freestanding HfO2 membrane with (001) faces and 6 cation layers, derived from the antipolar orthorhombic Pbca polymorph, orientation referred to a 10.0 Å × 5.2 Å × 5.0 Å cell, in-plane strain ε_xx = ε_yy = -1.5%, uncovered faces
functional: r2SCAN+rVV10
remark: the same calculation in HSE06 missed its lab check; the k-mesh can miss a band edge
ionisation potential from the bulk valence band maximum averaged over the two faces: 7.79 eV

freestanding Hf0.5Zr0.5O2 membrane with (-111) faces and 10 cation layers, derived from the monoclinic P21/c polymorph, Hf and Zr ordered on alternating planes, unpassivated
functional: r2SCAN+rVV10
remark: not checked against measurements; the k-mesh can miss a band edge
E_vac − E_VBM at the surface with the higher E_vac: 6.84 eV
E_vac − E_VBM at the surface with the lower E_vac: 6.79 eV
EA (higher-vacuum-level surface): 2.96 eV
electron affinity of the surface with the lower vacuum level: 2.91 eV
calculated electronic band gap (counting any surface states): 3.88 eV

freestanding ZrO2 membrane with (011) faces and 6 cation layers, derived from the monoclinic P21/c polymorph, clean slab
functional: r2SCAN+rVV10
remark: not checked against measurements; the k-mesh can miss a band edge
ionization energy averaged over both surfaces: 6.29 eV
electron affinity averaged over both surfaces: 2.09 eV
calculated electronic band gap (counting any surface states): 4.20 eV